First-principles data

Calculations on wurtzite aluminium nitride with r2SCAN, an upper bound yield a stabilisation energy of the polar phase relative to the non-polar reference of 112.2 meV atom⁻¹ and a polarization switching barrier of 119.1 meV atom⁻¹.

With r2SCAN+rVV10, we obtain for ClPSi3 (C2/m) a density of 2.27 g/cm³, an E_compound − E_competing phases of 51 meV atom⁻¹ and an atomization energy per atom of 4.26 eV per atom.

With r2SCAN, we obtain for LaIrCl (P-3m1) a cell volume per atom of 28 A^3/atom.

With r2SCAN, we obtain for SmFe10Al2 (Immm) a heat of formation of -0.1 eV per atom.

Calculations on CoMoPt2 (Pmmn) with r2SCAN yield a density of 15.92 g/cm³, an E_compound − E_competing phases of 59 meV atom⁻¹, an atomization energy per atom of 5.66 eV per atom and a density of states at the Fermi level of 0.57 per eV per atom.

Calculations on As4CdGe2Zn (I-42m) with r2SCAN+rVV10 yield a net magnetic moment μ of 0.0 μB/atom.

Calculations on Ba4Ni2O7 (C2/m) with r2SCAN yield a cell volume per atom of 16 A^3/atom.

Calculations on GaMn2 (I4/mmm) with PBEsol (remark: the magnetic order is undecided) yield a net magnetic moment μ of 0.0 μB/atom. Experiment gives GaMn2 (D022, I4/mmm) a saturation moment per atom of 0.47 μB.

With PBEsol+DMFT at 600 K with a fixed double counting, paramagnetic, we obtain for CoCu2Ni2 (P4/nmm) a DMFT gap in the paramagnetic phase of 0.0 eV, a correlation-induced mass enhancement calculated with DMFT of 2.22, a linear specific-heat coefficient γ (DMFT, per f.u.) of 62.5 mJ/(mol K²), a largest equal-time local moment along one axis in DMFT of 1.67 μB and a largest long-lived local moment of the paramagnet along a single axis from dynamical mean-field theory of 1.06 μB.

With r2SCAN, we obtain for AlO6SbSi (P42nm) a density of 5.40 g/cm³, an E_compound − E_competing phases of 65 meV atom⁻¹ and an atomization energy per atom of 5.58 eV per atom.

Calculations on NiPdSi (P4/nmm) with r2SCAN yield a K0 of 179 GPa.

Calculations on Fe2GeLaRh2Si3Y (P4mm) with r2SCAN yield a highest magnetic moment on any atom of 2.55 μB, a magnetization of 0.00 T, an unsigned degree of spin polarisation at EF of 0.00 % and an energy of the lowest non-ferromagnetic order relative to the ferromagnetic state of -12 meV per magnetic atom.

Calculations on AgIr2O6Sc (R3) with r2SCAN yield a density of 8.90 g/cm³, an E_compound − E_competing phases of 203 meV atom⁻¹, an atomization energy per atom of 5.18 eV per atom and a density of states at the Fermi level of 0.26 per eV per atom.

Calculations on GdMoO5 (P21/c) with HSE06 yield a theoretical energy gap of 3.8 eV.

With r2SCAN+rVV10, we obtain for AlCuMgTe3 (P21) a heat of formation of -0.6 eV per atom.

Calculations on CdMn3S4 (P3m1) with r2SCANh yield a net magnetic moment μ of 0.0 μB/atom.

With r2SCAN+rVV10, we obtain for ordered InAs0.2P0.8 (P4/mmm) a cell volume per atom of 22 A^3/atom.

Calculations on CuF6Pd2 (Pbcn) with r2SCAN yield a density of 5.58 g/cm³, an E_compound − E_competing phases of 14 meV atom⁻¹ and an atomization energy per atom of 3.47 eV per atom.

With HSE06, we obtain for BiRuO4 (Pna21) an average altermagnetic spin splitting (HSE06) of 0.034 eV.

Calculations on Cd5F4H6O8Pb (P1) with r2SCAN+rVV10 yield a density of 6.10 g/cm³, an E_compound − E_competing phases of 25 meV atom⁻¹ and an atomization energy per atom of 3.60 eV per atom.

Calculations on BiMn2Sn (Pnma) with PBEsol yield a PBEsol saturation magnetization μ_0M_s of 0.87 T.

With r2SCAN, we obtain for HfZn (Pm-3m) a modulus of rigidity (G) of 55 GPa and an E-modulus of 143 GPa.

Calculations on LiFeAlH6 (R3) with HSE06 yield a theoretical energy gap of 4.1 eV.

With DFT (HSE06), we obtain for HgNi3O4 (P-3m1) (start: HSE06) a HSE06 band gap before the G0W0 quasiparticle correction of 1.60 eV.

Calculations on F3IMn2 (C2) with r2SCAN+U yield a net magnetization μ_0M due to spin canting of 8.8 mT.

With the RPA on a reaction (on r2SCAN's orbitals, with some energies from r2SCAN), we obtain for NbO8Ta2 (P-1) (remark: from its rivals) an average discharge voltage to a 0.05 V cutoff vs. Li metal (RPA) of 1.16 V.

With r2SCAN+U, we obtain for CoFeSc2GaO7 (P63mc) a net magnetization μ₀M with unconstrained spin directions of 0.00 T and a stabilization energy of the lowest collinear or noncollinear state relative to the ferromagnet of 139 meV per magnetic atom.

With r2SCAN, we obtain for Au2IrO5Pt2 (Pm) (remark: the magnetic order is undecided) a net magnetic moment μ of 0.0 μB/atom.

With r2SCAN+U+rVV10, we obtain for copper trifluoride (R-3c) a theoretical minimum direct band gap of 2.25 eV.

Calculations on FeSnV (Cm) with r2SCAN yield a density of 8.05 g/cm³, an atomization energy per atom of 4.04 eV per atom and a density of states at the Fermi level of 0.488 per eV per atom.

With r2SCAN, we obtain for AgHf2O3(BO3) (P21/m) a cell volume per atom of 13 A^3/atom.

Calculations on MgFe2ScN3 (Cm) with r2SCAN yield a heat of formation of -0.7 eV per atom.